Simulation summary

formula  case  functional  mean Born effective charge of Ca [e]  mean Born effective charge of Hf [e]  mean Born effective charge of Zr [e]  mean Born effective charge of O [e]
polar o-Hf0.75Zr0.25O2 with 6.25% of the cations replaced by Ca and 3.12% of the O sites left vacant as compensation  cell and ions relaxed to zero stress, single Hf23Zr7Ca2O62 SQS cell  r²SCAN+rVV10  2.54  5.16  5.25  -2.59